We ran PBEsol on MgZnO2 in Pm (+2.25% shear strain between [001] and [010]) and found that its CBM effective mass is 0.24 m0.

We ran WC on ordered Na0.5Li0.5IrO2 in No. 10 and found that its CBM effective mass is 1.18 m0.

When Pd3P2S8 in No. 164 is calculated with PBE+D3(BJ), the CBM effective mass is 1.09 m0.

We ran r2SCAN on natrite (Na2CO3) ((001) biaxial strain, ε = -1.5%) and found that its CBM effective mass is 0.61 m0.

When a freestanding sheet of ordered In0.5Ga0.5S (lattice parameters set to InGaSe2 values) is calculated with rSCAN, the CBM effective mass is 0.21 m0.

When brookite TiO2 in Pbca (+0.5% biaxial strain in the (001) plane) is calculated with LAK, the CBM effective mass is 1.65 m0. Experiment gives unstrained TiO2 (anatase, I41/amd) an electron mass of 1 m_e (single crystal).

When TlCsCl3 in No. 225 is calculated with r2SCAN, the CBM effective mass is 0.32 m0.

When Na4GeO4 in No. 2 is calculated with PBE, the CBM effective mass is 0.40 m0.

When BaPbTi2O6 in Amm2 (+1.5% biaxial strain in the (001) plane, other dimensions held) is calculated with PBE, the CBM effective mass is 0.94 m0.

When Hf2LaNaO6 in No. 123 is calculated with PBE (remark: doubtful), the CBM effective mass is 1.30 m0.

When ordered Cd0.4Zn0.6Se0.4Te0.6 in No. 160 is calculated with r2SCAN, the CBM effective mass is 0.11 m0.

We ran PBEsol on ordered Hf0.5Ti0.5SiO4 in No. 119 ((001) biaxial strain, ε = -2.4%) (remark: doubtful) and found that its CBM effective mass is 2.96 m0.

When InScO3 in No. 161 (+1.5% equibiaxial strain in (10-10), other strain components zero) is calculated with PBE, the CBM effective mass is 0.39 m0.

We ran LDA on ordered In0.5Al0.5Se0.5Te0.5 in No. 156 (+1.6% equibiaxial strain in (0001), other strain components zero) and found that its CBM effective mass is 0.11 m0.

We ran LDA on ordered Cd0.5Zn0.5S in No. 156 (+3% equibiaxial strain in (0001), other strain components zero) and found that its CBM effective mass is 0.11 m0.

We ran PBE on CdMg2SrH8 in No. 164 and found that its CBM effective mass is 0.38 m0.